r²SCAN-D4/SMD//B3LYP-D4 gives Si–O bond cleavage in Si(OSiH3)(OH)2-OSiH3 (a cluster model of SiO2) by H3PO4 in aqueous solution (1 M etchant, 3 more waters treated explicitly, associative channel, distinct from the lowest-lying path found) (remark: this method missed its lab check) a Gibbs energy barrier at 25 °C (largest rise from the reactants or any minimum reached first) of 69.3 kJ/mol. ωB97M-V/C-PCM//B3LYP-D4 gives the aqueous cleavage of the Si-Si bond of Si(SiH3)2(OH)-SiH3 (a cluster model of silicon) by HF with H3O⁺ (3 further explicit waters, etchant at 1 mol/L, its parts already together, associative path) (remark: this method missed its lab check) a Gibbs energy barrier at 25 °C (largest rise from the reactants or any minimum reached first) of 142.6 kJ/mol and a log10 of the Eyring rate per bond in s⁻¹ (25 °C, 1 mol/L of preassociated etchant) of -12.2. LC-ωPBE-D3(BJ)/SMD//B3LYP-D4 predicts that the aqueous cleavage of the Si-N bond of SiH-NH at a corner of the cage Si4(NH)6, whose other corners bear H (a cluster model of silicon nitride) by acid hydrolysis with H3O⁺ (3 further explicit waters, etchant at 1 mol/L, associative path) (remark: this method missed its lab check; rough, as its top isn't a saddle; ωB97M-V's Si-N barriers are far below those from measured etch rates) has a Gibbs energy barrier at 25 °C (largest rise from the reactants or any minimum reached first) of 6.7 kJ/mol and a log10 of the Eyring rate per bond in s⁻¹ (25 °C, 1 mol/L of etchant) of 11.6. LC-ωPBE-D3(BJ)/SMD//B3LYP-D4 predicts that the SiON wet-etch step in which H3PO4 cleaves the Si-N bond of the model cluster Si(OSiH3)(NH2)2-NHSiH3 in water (3 additional explicit H₂O, etchant at 1 mol L⁻¹, associative reaction path) (remark: this method missed its lab check; probably overstates the barrier, as another protonated group would leave first; ωB97M-V's Si-N barriers are far below those from measured etch rates) has a Gibbs energy barrier at 25 °C (largest rise from the reactants or any minimum reached first) of 39.7 kJ/mol and a log10 of the Eyring rate per bond in s⁻¹ (25 °C, 1 mol/L of etchant) of 5.8. DLPNO-CCSD(T)/CBS//B3LYP-D4 plus ωB97M-V/SMD solvation gives the aqueous cleavage of the Si-As bond of SiH2(OH)-AsH2 (a cluster model of arsenic-doped silicon) by OH⁻ (3 additional explicit H₂O, etchant at 1 mol L⁻¹, associative reaction path) (remark: this method missed its lab check) a Gibbs energy barrier at 25 °C (largest rise from the reactants or any minimum reached first) of 60.7 kJ/mol and a log10 of the Eyring rate per bond in s⁻¹ (25 °C, 1 mol/L of etchant) of 2.2. LC-ωPBE-D3(BJ)/SMD//B3LYP-D4 predicts that the breaking of the Si-N bond by HF2⁻(aq) in SiN_x modeled as the cluster Si(NH2)2(OH)-NH2 (3 additional explicit H₂O, etchant at 1 mol L⁻¹, associative reaction path) (remark: this method missed its lab check; ωB97M-V's Si-N barriers are far below those from measured etch rates) has a Gibbs energy barrier at 25 °C (largest rise from the reactants or any minimum reached first) of 35.7 kJ/mol and a log10 of the Eyring rate per bond in s⁻¹ (25 °C, 1 mol/L of etchant) of 6.5. LC-ωPBE-D3(BJ)/SMD//B3LYP-D4 predicts that the aqueous reaction Si(NH2)3-NHSiH3 + HF + H3PO4 (Si–N cleavage, silicon nitride cluster model) (3 extra explicit H2O, [preassociated etchant] = 1 M, associative mechanism) (remark: this method missed its lab check; probably overstates the barrier, as another protonated group would leave first; ωB97M-V's Si-N barriers are far below those from measured etch rates) has a Gibbs energy barrier at 25 °C (largest rise from the reactants or any minimum reached first, even off the path) of 100.1 kJ/mol and a log10 of the Eyring rate per bond in s⁻¹ (25 °C, 1 mol/L of preassociated etchant) of -4.7. r²SCAN-D4/SMD//B3LYP-D4 predicts that HF2⁻-induced splitting of Ge(OH)3-OGeH3 (GeO2 model cluster) at its Ge–O bond under aqueous conditions (3 additional explicit H₂O, etchant at 1 mol L⁻¹, associative reaction path) (remark: this method missed its lab check) has a Gibbs energy barrier at 25 °C (largest rise from the reactants or any minimum reached first) of 30.4 kJ/mol and a log10 of the Eyring rate per bond in s⁻¹ (25 °C, 1 mol/L of etchant) of 7.5. r²SCAN-D4/SMD//B3LYP-D4 gives the aqueous oxidation of the Si-C bond of Si(OH)3-CH2SiH3 (a cluster model of SiC or SiCO) by HO2⁻ (with 3 extra water molecules treated explicitly, 1 mol L⁻¹ etchant, oxidation via a multistep mechanism) (remark: this method missed its lab check) a Gibbs energy barrier at 25 °C (largest rise from the reactants or any minimum reached first) of 74.9 kJ/mol and a log10 of the Eyring rate per bond in s⁻¹ (25 °C, 1 mol/L of etchant) of -0.3. PBE0-D3(BJ)/SMD//B3LYP-D4 gives Si-O bond breaking by HF(aq) plus H3O⁺(aq) in SiO2 modeled as a SiF3-OSiH3 cluster (3 extra explicit H2O, [preassociated etchant] = 1 M, associative mechanism) (remark: this method missed its lab check) a Gibbs energy barrier at 25 °C (largest rise from the reactants or any minimum reached first) of 54.6 kJ/mol and a log10 of the Eyring rate per bond in s⁻¹ (25 °C, 1 mol/L of preassociated etchant) of 3.2. r²SCAN-D4/SMD//B3LYP-D4 predicts that the aqueous cleavage of the Si-Si bond of Si(SiH3)2(OH)-SiH3 (a cluster model of silicon) by HF2⁻ (2 further explicit waters, etchant at 1 mol/L, associative path) (remark: this method missed its lab check) has a Gibbs energy barrier at 25 °C (largest rise from the reactants or any minimum reached first) of 77.2 kJ/mol and a log10 of the Eyring rate per bond in s⁻¹ (25 °C, 1 mol/L of etchant) of -0.7. LC-ωPBE-D3(BJ)/SMD//B3LYP-D4 predicts that the aqueous oxidation of the Si-Si bond of SiH2(OH)-Si(GeH3)3 (a cluster model of SiGe) by HO2⁻ (with 3 extra water molecules treated explicitly, 1 mol L⁻¹ etchant, oxidation via a multistep mechanism) (remark: this method missed its lab check) has a Gibbs energy barrier at 25 °C (largest rise from the reactants or any minimum reached first) of 45.1 kJ/mol and a log10 of the Eyring rate per bond in s⁻¹ (25 °C, 1 mol/L of etchant) of 4.9. ωB97M-V/SMD//B3LYP-D4 gives OH⁻ attack on Si(OSiH3)3–H (molecular model of native silicon oxide) in water with rupture of the Si–H bond (3 additional explicit H₂O, etchant at 1 mol L⁻¹, associative reaction path) (remark: this method missed its lab check) a Gibbs energy barrier at 25 °C (largest rise from the reactants or any minimum reached first) of 46.2 kJ/mol, a log10 of the Eyring rate per bond in s⁻¹ (25 °C, 1 mol/L of etchant) of 4.7 and a log10 of the second-order Eyring rate constant per bond in L mol⁻¹ s⁻¹ (25 °C, dilute limit) of 4.7. DLPNO-CCSD(T)/CBS//B3LYP-D4 plus ωB97M-V/SMD solvation gives the aqueous Si(OH)3-OSiH3 + F⁻ reaction (Si–O cleavage, SiO2 cluster model) (3 additional explicit H₂O, etchant at 1 mol L⁻¹, associative reaction path) (remark: this method missed its lab check) a Gibbs energy barrier at 25 °C (largest rise from the reactants or any minimum reached first) of 59.6 kJ/mol and a log10 of the Eyring rate per bond in s⁻¹ (25 °C, 1 mol/L of etchant) of 2.3. ωB97M-V/SMD//B3LYP-D4 gives the aqueous cleavage of the Ti-O bond of Ti(OH)3-OTi(OH)3 (a cluster model of TiO2) by Cl⁻ (3 further explicit waters, etchant at 1 mol/L, a path on which the metal first binds the new group) (remark: this method missed its lab check; the metal has fewer neighbors than in many solids, so may react far more easily than its film; the metal may hold too few waters; ωB97M-V's barriers on metals are below measured ones; forms with a further bridge, which can be much lower, were left out) a Gibbs energy barrier at 25 °C (largest rise from the reactants or any minimum reached first) of 56.7 kJ/mol and a log10 of the Eyring rate per bond in s⁻¹ (25 °C, 1 mol/L of etchant) of 2.9. LC-ωPBE-D3(BJ)/SMD//B3LYP-D4 gives Y–O bond cleavage in Y(OH)2(H2O)-OY(OH)2(H2O) (a cluster model of Y2O3) by HF in aqueous solution (explicit solvation by 3 extra H2O, etchant conc. 1 M, alternate mechanism to the lowest found, via initial addition of the new ligand to the metal) (remark: this method missed its lab check; the metal has fewer neighbors than in many solids, so may react far more easily than its film; the metal may hold too few waters; ωB97M-V's barriers on metals are below measured ones; forms with a further bridge, which can be much lower, were left out) a Gibbs energy barrier at 25 °C (largest rise from the reactants or any minimum reached first) of 35.3 kJ/mol. ωB97M-V/C-PCM//B3LYP-D4 gives the aqueous SiCl2(OH)-Cl + HF2⁻ reaction (Si-Cl bond broken) (3 additional explicit H₂O, etchant at 1 mol L⁻¹, associative reaction path) (remark: this method missed its lab check) a Gibbs energy barrier at 25 °C (largest rise from the reactants or any minimum reached first) of 27.7 kJ/mol and a log10 of the Eyring rate per bond in s⁻¹ (25 °C, 1 mol/L of etchant) of 7.9. ωB97M-V/SMD//B3LYP-D4 predicts that the aqueous cleavage of the As-O bond of As(OH)2-OAs(OH)2 (a cluster model of the native oxide of a III-V compound of As) by F⁻ (3 additional explicit H₂O, etchant at 1 mol L⁻¹, associative reaction path) (remark: this method missed its lab check) has a Gibbs energy barrier at 25 °C (largest rise from the reactants or any minimum reached first) of 63.3 kJ/mol, a log10 of the Eyring rate per bond in s⁻¹ (25 °C, 1 mol/L of etchant) of 1.7 and a log10 of the second-order Eyring rate constant per bond in L mol⁻¹ s⁻¹ (25 °C, dilute limit) of 1.7. ωB97M-V/C-PCM//B3LYP-D4 gives Si–H oxidation in Si(SiH3)2(OH)–H (Si cluster model) by CH3CO3H(aq) (with 3 extra water molecules treated explicitly, 1 mol L⁻¹ etchant, oxidation via a multistep mechanism) (remark: this method missed its lab check) a Gibbs energy barrier at 25 °C (largest rise from the reactants or any minimum reached first) of 106.1 kJ/mol and a log10 of the Eyring rate per bond in s⁻¹ (25 °C, 1 mol/L of etchant) of -5.8. LC-ωPBE-D3(BJ)/SMD//B3LYP-D4 predicts that the oxidative reaction of CH3C(O)OOH with the Ge–Ge linkage of GeH2(OH)–GeH3 (a molecular model of germanium) in aqueous medium (with 3 extra water molecules treated explicitly, 1 mol L⁻¹ etchant, oxidation via a multistep mechanism) (remark: this method missed its lab check; B3LYP-D4 and ωB97M-V disagree, so the saddle may be misplaced; ωB97M-V's barriers for Ge and SiGe are far above those from measured etch rates) has a Gibbs energy barrier at 25 °C (largest rise from the reactants or any minimum reached first) of 135.2 kJ/mol and a log10 of the Eyring rate per bond in s⁻¹ (25 °C, 1 mol/L of etchant) of -10.9. DLPNO-CCSD(T)/CBS//B3LYP-D4 plus ωB97M-V/SMD solvation gives the aqueous cleavage of the Si-O bond of SiF3-OB(OH)2 (a cluster model of borosilicate glass) by F⁻ (3 further explicit waters, etchant at 1 mol/L, associative path) (remark: this method missed its lab check) a Gibbs energy barrier at 25 °C (largest rise from the reactants or any minimum reached first) of 51.2 kJ/mol and a log10 of the Eyring rate per bond in s⁻¹ (25 °C, 1 mol/L of etchant) of 3.8. ωB97M-V/C-PCM//B3LYP-D4 predicts that the aqueous cleavage of the Si-Si bond of Si(OSiH3)(SiH3)(OH)-SiH3 (a cluster model of silicon with oxygen) by F⁻ (3 additional explicit H₂O, etchant at 1 mol L⁻¹, associative reaction path) (remark: this method missed its lab check) has a Gibbs energy barrier at 25 °C (largest rise from the reactants or any minimum reached first) of 44.5 kJ/mol and a log10 of the Eyring rate per bond in s⁻¹ (25 °C, 1 mol/L of etchant) of 5.0. r²SCAN-D4/SMD//B3LYP-D4 predicts that the aqueous cleavage of the Si-O bond of Si(OSi(OH)3)F2-OSi(OH)3 (a cluster model of SiO2) by HF with H3O⁺ (3 additional explicit water molecules, 1 M preassociated etchant, alternative associative pathway, not the lowest path found) (remark: this method missed its lab check) has a Gibbs energy barrier at 25 °C (largest rise from the reactants or any minimum reached first) of 42.8 kJ/mol. r²SCAN-D4/SMD//B3LYP-D4 predicts that water-induced Si-C bond scission in the Si(CH2SiH3)2(OH)-CH2SiH3 cluster model of SiC or SiCO in aqueous solution (extra explicit H2O: 3, medium: pure water, mechanism: direct with no adduct) (remark: this method missed its lab check) has a Gibbs energy barrier at 25 °C (largest rise from the reactants or any minimum reached first) of 170.9 kJ/mol and a log10 of the Eyring rate per bond in s⁻¹ (25 °C, in pure water) of -17.1. r²SCAN-D4/SMD//B3LYP-D4 gives the aqueous cleavage of the Si-O bond of SiF2-O in the ring SiF2O(SiH2O) (a cluster model of strained SiO2) by F⁻ (3 additional explicit H₂O, etchant at 1 mol L⁻¹, associative reaction path) (remark: this method missed its lab check; rough, as its top isn't a saddle) a Gibbs energy barrier at 25 °C (largest rise from the reactants or any minimum reached first) of 36.4 kJ/mol and a log10 of the Eyring rate per bond in s⁻¹ (25 °C, 1 mol/L of etchant) of 6.4. DLPNO-CCSD(T)/CBS//B3LYP-D4 plus ωB97M-V/SMD solvation predicts that the aqueous cleavage of the Si-O bond of Si(OH)3-OSiH3 (a cluster model of SiO2) by two HF (3 further explicit waters, etchant at 1 mol/L, its parts already together, associative path) (remark: this method missed its lab check) has a Gibbs energy barrier at 25 °C (largest rise from the reactants or any minimum reached first) of 66.6 kJ/mol and a log10 of the Eyring rate per bond in s⁻¹ (25 °C, 1 mol/L of preassociated etchant) of 1.1. ωB97M-V/C-PCM//B3LYP-D4 gives neutral aqueous hydrolysis of SiF3–OSi(OH)3 (a cluster mimicking SiO2) at the Si–O bond (in neat water with 3 additional explicit waters, associative route) (remark: this method missed its lab check) a Gibbs energy barrier at 25 °C (largest rise from the reactants or any minimum reached first) of 38.0 kJ/mol and a log10 of the Eyring rate per bond in s⁻¹ (25 °C, in pure water) of 6.1. ωB97M-V/SMD//B3LYP-D4 gives the aqueous cleavage of the Si-N bond of SiF2-NH in the ring SiF2NH(SiH2NH)2 (a cluster model of silicon nitride) by HF with H3O⁺ (3 extra explicit H2O, [preassociated etchant] = 1 M, associative mechanism) (remark: this method missed its lab check; rough, as its top isn't a saddle; ωB97M-V's Si-N barriers are far below those from measured etch rates) a Gibbs energy barrier at 25 °C (largest rise from the reactants or any minimum reached first) of 29.2 kJ/mol and a log10 of the Eyring rate per bond in s⁻¹ (25 °C, 1 mol/L of preassociated etchant) of 7.7. PBE0-D3(BJ)/SMD//B3LYP-D4 gives the aqueous SiF3-OSi(OH)2F + F⁻ reaction (Si–O cleavage, SiO2 cluster model) (3 additional explicit H₂O, etchant at 1 mol L⁻¹, associative reaction path) (remark: this method missed its lab check) a Gibbs energy barrier at 25 °C (largest rise from the reactants or any minimum reached first) of 49.1 kJ/mol and a log10 of the Eyring rate per bond in s⁻¹ (25 °C, 1 mol/L of etchant) of 4.2. r²SCAN-D4/SMD//B3LYP-D4 predicts that the aqueous cleavage of the B-O bond of B(OH)2-OSi(OH)3 (a cluster model of borosilicate glass) by HF with H3PO4 (3 further explicit waters, etchant at 1 mol/L, its parts already together, associative path) (remark: this method missed its lab check) has a Gibbs energy barrier at 25 °C (largest rise from the reactants or any minimum reached first) of 47.8 kJ/mol and a log10 of the Eyring rate per bond in s⁻¹ (25 °C, 1 mol/L of preassociated etchant) of 4.4. r²SCAN-D4/SMD//B3LYP-D4 predicts that attack of H2O2 on the oxidized hafnium nitride surface model Hf(OH)3-NH2 in water that cleaves Hf–N and leaves O–O intact (3 additional explicit water molecules, 1 M etchant, pathway in which the metal first binds the incoming group) (remark: this method missed its lab check; the metal has fewer neighbors than in many solids, so may react far more easily than its film; the metal may hold too few waters; ωB97M-V's barriers on metals are below measured ones) has a Gibbs energy barrier at 25 °C (largest rise from the reactants or any minimum reached first) of 50.4 kJ/mol and a log10 of the Eyring rate per bond in s⁻¹ (25 °C, 1 mol/L of etchant) of 4.0. ωB97M-V/C-PCM//B3LYP-D4 gives the aqueous cleavage of the Ga-P bond of GaCl2(H2O)-PH2 (a cluster model of GaP) by acid hydrolysis with H3O⁺ (3 further explicit waters, etchant at 1 mol/L, hydrolysis) (remark: this method missed its lab check; the metal has fewer neighbors than in many solids, so may react far more easily than its film; the metal may hold too few waters; ωB97M-V's barriers on metals are below measured ones) a Gibbs energy barrier at 25 °C (largest rise from the reactants or any minimum reached first) of 57.4 kJ/mol and a log10 of the Eyring rate per bond in s⁻¹ (25 °C, 1 mol/L of etchant) of 2.7.